Compound & Symmetry & System & Theory & Remark & Reorganisation energy λ for q = +1, starting at the q = 0 equilibrium geometry [eV] & Huang–Rhys factor for lattice relaxation after the charge-state change 0 → +1, evaluated in charge state +1 & Effective phonon energy ħΩ in charge state +1, along the +1/0 configuration coordinate [meV] & Reorganisation energy λ for q = 0, starting at the q = +1 equilibrium geometry [eV] & Huang–Rhys factor for lattice relaxation after the charge-state change +1 → 0, evaluated in charge state 0 & Effective phonon energy ħΩ in charge state 0, along the +1/0 configuration coordinate [meV] \\
\hline
monoclinic HfO$_2$ & No. 14 & V$_{O}$–Nb$_{Hf}$ center, O site with 4 Hf ligands, mean bond length 2.20 Å, net spin moment 0 μB when the charge is +1 and 1 μB when it is 0 & DD-r2SCAN & such values missed their lab check & 0.87 & 18 & 39 & 0.86 & 19 & 37 \\